Simulation summary

We ran DFT-PBEsol on a (100)-oriented TaAgSrS4 surface [P21/m, No. 11] (11.8 Å film) and found that its VBM depth below vacuum is 5.77 eV.
When a (100)-oriented Y5SbBi4 surface [I4/m, No. 87] (9.8 Å film) is calculated with DFT-HSE06 (remark: doubtful: this k-mesh is coarse for a metal), the VBM depth below vacuum is 4.18 eV.
We ran DFT-r2SCAN on a (100)-oriented AgLaO surface [P4/nmm, No. 129] (6.0 Å film) and found that its VBM depth below vacuum is 2.37 eV.
We ran DFT-PBEsol on the (11-20) surface of NaYTl2Cl6 [R-3] (11.3 Å film) and found that its VBM depth below vacuum is 6.76 eV.
We ran HSE12s on a (11-20)-oriented CsGeBiBr6 surface [P312, No. 149] (3.6 Å film) and found that its VBM depth below vacuum is 6.69 eV.
When GaSe (phase not stated) is measured, the ionisation energy is 5.4 eV. We ran rev-vdW-DF2 on an ultrathin sheet of gallium selenide [C2/m, No. 12] (2 layers) and found that its VBM depth below vacuum is 5.67 eV.
We ran DFT-HSE06 on a (11-20)-oriented ZnHg2CdS4 surface [P3m1, No. 156] (6.1 Å film) and found that its VBM depth below vacuum is 6.44 eV.
When a (11-20)-oriented IrKS2 surface [P-3m1, No. 164] (11.0 Å film) is calculated with DFT-r2SCAN, the VBM depth below vacuum is 3.47 eV.
We ran DFT (LDA) on a (11-20)-oriented PbScIO6 surface [P312, No. 149] (8.1 Å film) and found that its VBM depth below vacuum is 7.37 eV.
We ran DFT-HSE06 on a (11-20)-oriented KClF2 surface [R-3m, No. 166] (6.5 Å film) and found that its VBM depth below vacuum is 7.27 eV.
When S replacing Br (SBr) in a sheet of rhodium(III) bromide (1 in 24) is calculated with r2SCAN+D3(BJ)-ATM, the VBM depth below vacuum is 6.39 eV.
We ran DFT-HSE06 on a (11-20)-oriented ZnVSrF6 surface [P312, No. 149] (5.4 Å film) and found that its VBM depth below vacuum is 4.95 eV.